Simulation summary

An ordered alloy with selenium at a site fraction x = 1/16 on the ruthenium sublattice of Ru (ruthenium) (space group P6_3/mmc, No. 194) (neutral Ru15Se cell of symmetry Pm, in tension along [0001], other stresses relaxed) was studied in DFT-PBEsol (remark: not checked against measurements; the cell distorts with no load, and only one orientation of that was followed; earlier instabilities weren't tested; the pure host has one before its peak), where its tensile σ_ideal (first true-stress peak) equals 31.6 GPa, its engineering strain corresponding to the ideal tensile strength equals 10.8 % and its solute-induced relative change in the host's ideal strength in tension equals -33.6 %.